DFT results

crystal	symmetry	system	theory	remark	top zone-centre optical mode [cm^-1]
full-Heusler VRu2Si	-	at 7.5 GPa	SevenNet-0 (machine-learned potential)	not the ground state; without LO-TO splitting	259
V3Fe	Pm-3n	-0.75% biaxial strain in the (001) plane	DFT-r2SCAN	without LO-TO splitting	374
AgPdH3	P63/mmc	-	DFT-r2SCAN	without LO-TO splitting	1440
In2Ga2BAs5	I-4m2	-	DFT-PBEsol	without LO-TO splitting	515
TiS2	P42/mnm	at 2 GPa	DFT-PBEsol	without LO-TO splitting	415
RbClF6	R-3m	-	DFT-PBEsol	without LO-TO splitting	590
Rh5Ni	P4/mmm	-2% uniaxial strain along [001]	MACE-MPA-0 (machine-learned potential)	without LO-TO splitting	229
K2ThSnS4	P2/m	on the lattice of Rb2ThSnS4	PET-MAD-S 1.6 (machine-learned potential)	without LO-TO splitting	287
Y2CoNiB2N2	P-4m2	-	MACE-MPA-0 (machine-learned potential)	without LO-TO splitting	878
Ta2NbIr	P42/mmc	-	SevenNet-l3i5 (machine-learned potential)	without LO-TO splitting	299
Sc3SeO2	Immm	-	DFT-r2SCAN	without LO-TO splitting	398
InAlPAs	P3m1	at 1 GPa	DFT-PBEsol	without LO-TO splitting	414
Sr2Ag	Pnnm	at 1 GPa	DFT-HSE06	without LO-TO splitting	130
YNi4Sn	Cmmm	-	DFT-r2SCAN	without LO-TO splitting	310
ordered ZnS0.2Se0.4Te0.4	R3m	-	DFT-r2SCAN	without LO-TO splitting	314
CaHfN2	R-3m	-	DFT (LDA)	without LO-TO splitting	639